Simulation summary

InGaZnO4 in a low-density amorphous state at 5.24 g/cm³, O atom (bonded to 1 In and 2 Ga; 2.60 Å from the defect) at an O vacancy (charge 0; the missing O was bonded to 2 Ga and 1 Zn; nearest metals Ga at 1.6 Å, Ga at 1.7 Å, Zn at 2.6 Å, Ga at 3.3 Å and Zn at 3.5 Å); r²SCAN (remark: such values missed their lab check; a learned potential made the glass); C_Q (e²qQ/h) of ¹⁷O 5.19 MHz; asymmetry parameter η of the electric field gradient tensor 0.22
amorphous mixed oxide of indium, gallium and zinc in the atomic proportions 1:2:1, O atom (bonded to 1 In and 2 Ga; 2.71 Å from the defect) at an O vacancy holding one H (charge -1; as H on metal; the missing O was bonded to 3 In and 1 Ga; nearest metals Ga at 2.3 Å, In at 2.3 Å, In at 2.4 Å, In at 2.5 Å and Zn at 3.1 Å); LAK on r2SCAN geometries (remark: such values missed their lab check; a learned potential made the glass; it may ionize in a larger cell; metals trap two of the electrons, and in HSE06 such forms are almost never as stable as charge +1; includes a lasting rearrangement of the glass); C_Q (e²qQ/h) of ¹⁷O 5.36 MHz
amorphous In-Ga-O with In:Ga = 3:1, O atom (bonded to 4 In at 2.15 to 2.29 Å), melt-quench model no. 3, without defects; HSE06 on r2SCAN geometries (remark: such values missed their lab check; a learned potential made the glass); C_Q (e²qQ/h) of ¹⁷O 5.04 MHz
amorphous In-Zn-O with In:Zn = 1:1, O atom (bonded to 3 In and 1 Zn at 2.02 to 2.20 Å), melt-quench model no. 4, without defects; r²SCAN (remark: such values missed their lab check; a learned potential made the glass); C_Q (e²qQ/h) of ¹⁷O -1.32 MHz; asymmetry parameter η of the electric field gradient tensor 0.45
amorphous mixed oxide of indium, gallium and zinc in the atomic proportions 1:3:2, O atom (bonded to 2 Ga and 1 Zn at 1.82 to 2.00 Å), melt-quench model no. 3, without defects; HSE06 on r2SCAN geometries (remark: such values missed their lab check; a learned potential made the glass); C_Q (e²qQ/h) of ¹⁷O 5.07 MHz
amorphous In-Zn-O with In:Zn = 1:5, O atom (bonded to 4 Zn; 3.97 Å from the defect) at an O vacancy (charge +2; the missing O was bonded to 4 Zn; nearest metals Zn at 2.1 Å, Zn at 2.5 Å, Zn at 2.6 Å, Zn at 2.7 Å and Zn at 3.7 Å); LAK on r2SCAN geometries (remark: such values missed their lab check; a learned potential made the glass; includes a lasting rearrangement of the glass); C_Q (e²qQ/h) of ¹⁷O 2.33 MHz
amorphous Ga-Zn-O with Ga:Zn = 2:1, O atom (bonded to 1 Ga and 2 Zn; 3.50 Å from the defect) at interstitial H (charge -1; as H on metal; nearest metals Ga at 1.6 Å, Zn at 1.8 Å, Ga at 2.9 Å, Ga at 3.2 Å and Zn at 3.2 Å); HSE06 on r2SCAN geometries (remark: such values missed their lab check; a learned potential made the glass; usually not the lowest form at this charge; includes a lasting rearrangement of the glass); C_Q (e²qQ/h) of ¹⁷O 3.71 MHz
amorphous In-Ga-Zn oxide (In:Ga:Zn = 4:2:3), O atom (of a hydroxyl; neighbours In at 2.08 Å (which has 6 O), In at 2.20 Å (5 O); H at 0.971 Å; 0.97 Å from the defect) at interstitial H (charge +1; as a hydroxyl; nearest metals Ga at 2.4 Å, Zn at 2.5 Å, In at 2.5 Å, Zn at 2.7 Å and In at 2.7 Å); LAK on r2SCAN geometries (remark: such values missed their lab check; a learned potential made the glass; the sign means little, as η is near 1); C_Q (e²qQ/h) of ¹⁷O -6.62 MHz; asymmetry parameter η of the electric field gradient tensor 0.97
amorphous In-Ga oxide (In:Ga = 1:2), O atom (bonded to 2 In and 1 Ga at 1.89 to 2.10 Å), defect-free, quenched sample 2; LAK on r2SCAN geometries (remark: such values missed their lab check; a learned potential made the glass); C_Q (e²qQ/h) of ¹⁷O 4.59 MHz
amorphous mixed oxide of indium, gallium and zinc in the atomic proportions 1:3:6, O atom (bonded to 1 In, 1 Ga and 2 Zn; 3.11 Å from the defect) at an O vacancy (charge 0; the missing O was bonded to 2 Ga and 1 Zn; nearest metals Ga at 1.3 Å, Ga at 1.3 Å, Zn at 3.0 Å, Zn at 3.0 Å and Zn at 3.5 Å); HSE06 on r2SCAN geometries (remark: such values missed their lab check; a learned potential made the glass; includes a lasting rearrangement of the glass); C_Q (e²qQ/h) of ¹⁷O -2.72 MHz
amorphous mixed oxide of indium, gallium and zinc in the atomic proportions 5:1:3, O atom (bonded to 1 In, 1 Ga and 2 Zn; to 1 In, 1 Ga and 1 Zn without the defect; 3.92 Å from the defect) at an O vacancy (charge 0; the missing O was bonded to 4 In; nearest metals In at 1.7 Å, In at 1.9 Å, In at 2.1 Å, In at 2.6 Å and Zn at 3.2 Å); LAK on r2SCAN geometries (remark: such values missed their lab check; a learned potential made the glass; it may ionize in a larger cell; the sign means little, as η is near 1); C_Q (e²qQ/h) of ¹⁷O -3.22 MHz
amorphous In-Zn oxide (In:Zn = 5:1), O atom (bonded to 4 In; 3.99 Å from the defect) at an O vacancy holding one H (charge +1; as H on metal; the missing O was bonded to 4 In; nearest metals In at 2.2 Å, In at 2.3 Å, In at 2.5 Å, In at 2.7 Å and Zn at 2.9 Å); LAK on r2SCAN geometries (remark: such values missed their lab check; a learned potential made the glass); C_Q (e²qQ/h) of ¹⁷O 1.45 MHz
amorphous mixed oxide of indium, gallium and zinc in the atomic proportions 10:1:1, O atom (bonded to 3 In and 1 Zn at 1.89 to 2.21 Å), melt-quench model no. 4, without defects; r²SCAN (remark: such values missed their lab check; a learned potential made the glass); C_Q (e²qQ/h) of ¹⁷O -0.56 MHz; asymmetry parameter η of the electric field gradient tensor 0.50
amorphous mixed oxide of indium, gallium and zinc in the atomic proportions 3:1:2, O atom (bonded to 2 In, 1 Ga and 1 Zn at 1.87 to 2.45 Å), melt-quench model no. 7, without defects; r2SCAN with semicore states (remark: such values missed their lab check; a learned potential made the glass); C_Q (e²qQ/h) of ¹⁷O -2.98 MHz
amorphous mixed oxide of indium, gallium and zinc in the atomic proportions 3:1:1, O atom (bonded to 4 In; 2.75 Å from the defect) at an O vacancy holding one H (charge +1; as H on metal; the missing O was bonded to 1 In and 3 Zn; nearest metals Zn at 2.0 Å, Zn at 2.1 Å, Zn at 2.4 Å, In at 2.5 Å and In at 3.0 Å); LAK on r2SCAN geometries (remark: such values missed their lab check; a learned potential made the glass; the sign means little, as η is near 1); C_Q (e²qQ/h) of ¹⁷O 1.30 MHz
amorphous mixed oxide of indium, gallium and zinc in the atomic proportions 1:4:1, O atom (bonded to 2 In and 1 Ga; 3.64 Å from the defect) at interstitial H (charge -1; as H on metal; nearest metals Ga at 1.5 Å, Zn at 1.7 Å, Ga at 2.9 Å, Ga at 3.3 Å and Ga at 3.4 Å); LAK on r2SCAN geometries (remark: such values missed their lab check; a learned potential made the glass; usually not the lowest form at this charge); C_Q (e²qQ/h) of ¹⁷O 4.30 MHz
Ga2O3 with an amorphous structure, O atom (bonded to 3 Ga; 3.98 Å from the defect) at an O vacancy holding two H (charge 0; as two H on metals; the missing O was bonded to 4 Ga; nearest metals Ga at 1.8 Å, Ga at 2.1 Å, Ga at 2.2 Å, Ga at 2.3 Å and Ga at 3.2 Å); HSE06 on r2SCAN geometries (remark: such values missed their lab check; a learned potential made the glass); C_Q (e²qQ/h) of ¹⁷O 5.61 MHz
amorphous mixed oxide of indium, gallium and zinc in the atomic proportions 1:1:4, O atom (bonded to 4 Zn; 3.60 Å from the defect) at an O vacancy holding two H (charge +2; as one H on metal and a hydroxyl; the missing O was bonded to 4 Zn; nearest metals Zn at 2.0 Å, Zn at 2.3 Å, Zn at 2.3 Å, Zn at 2.3 Å and Zn at 3.5 Å); r²SCAN (remark: such values missed their lab check; a learned potential made the glass); C_Q (e²qQ/h) of ¹⁷O -2.37 MHz; asymmetry parameter η of the electric field gradient tensor 0.68
amorphous mixed oxide of indium, gallium and zinc in the atomic proportions 2:1:2, O atom (bonded to 1 Ga and 3 Zn; 2.72 Å from the defect) at an O vacancy holding one H (charge +1; as H on metal; the missing O was bonded to 1 In, 1 Ga and 2 Zn; nearest metals Zn at 2.0 Å, Zn at 2.0 Å, Ga at 2.2 Å, In at 2.9 Å and Zn at 3.1 Å); LAK on r2SCAN geometries (remark: such values missed their lab check; a learned potential made the glass; includes a lasting rearrangement of the glass); C_Q (e²qQ/h) of ¹⁷O -3.91 MHz
amorphous mixed oxide of indium, gallium and zinc in the atomic proportions 2:1:3, O atom (bonded to 2 In and 2 Zn at 1.96 to 2.18 Å), melt-quench model no. 2, without defects; HSE06 on r2SCAN geometries (remark: such values missed their lab check; a learned potential made the glass); C_Q (e²qQ/h) of ¹⁷O -3.43 MHz
amorphous mixed oxide of indium, gallium and zinc in the atomic proportions 2:1:1, O atom (bonded to 1 Ga and 2 Zn; 1.49 Å from the defect) at interstitial H (charge -1; as a hydroxyl; nearest metals Ga at 2.4 Å, Zn at 2.5 Å, In at 2.6 Å, Zn at 2.7 Å and Ga at 3.1 Å); HSE06 on r2SCAN geometries (remark: such values missed their lab check; a learned potential made the glass; metals trap two of the electrons, and in HSE06 such forms are almost never as stable as charge +1; includes a lasting rearrangement of the glass); C_Q (e²qQ/h) of ¹⁷O 3.75 MHz
amorphous In2O3, O atom (bonded to 4 In at 2.09 to 2.31 Å) (the higher in coupling of 2 such), defect-free, quenched sample 3; HSE06 on r2SCAN geometries (remark: such values missed their lab check; a learned potential made the glass); C_Q (e²qQ/h) of ¹⁷O 3.04 MHz